- tetragonal Cu4TlS3 [P4/mmm]: HSE06 formation energy from the elements -0.29 eV atom⁻¹
- PbMg(CO3)2 [R32]: r2SCANh cell volume per atom 11.6 Å³ per atom